With HSEsol, we obtain for Zr2FeNiSb2 in I-42d a net moment of 0.00 μB per atom. With r²SCAN+rVV10, we obtain for InSe6Y3 in Cmc21 a net moment of 0.00 μB per atom. With r²SCAN+rVV10, we obtain for CuK3Mg2O8Si2 in Pca21 a net moment of 0.00 μB per atom. Calculations on Be3Ru in P21/c with DFT (r2SCAN) yield a net moment of 0.00 μB per atom. With DFT (r2SCAN), we obtain for Ga2MoSnTa8 in Cccm a net moment of 0.00 μB per atom. With r²SCAN+rVV10, we obtain for Cs4OI2 in I4/mmm a net moment of 0.00 μB per atom. With DFT (r2SCAN), we obtain for AlMg2N4Sb in I-4 a net moment of 0.00 μB per atom. Calculations on Hf3Si in Pm-3n with DFT (r2SCAN) yield a net moment of 0.00 μB per atom. Calculations on NaCl-type BaPo with hybrid DFT (HSE06) yield a net moment of 0.00 μB per atom. Calculations on Ac2HgPd in Fm-3m with DFT (r2SCAN) yield a net moment of 0.00 μB per atom. With DFT (r2SCAN), we obtain for TiVW2C4 in P-3m1 (remark: the magnetic order is undecided) a net moment of 0.11 μB per atom. With r²SCAN+U, we obtain for Mn4NiO5 in R-3m a net moment of 0.00 μB per atom.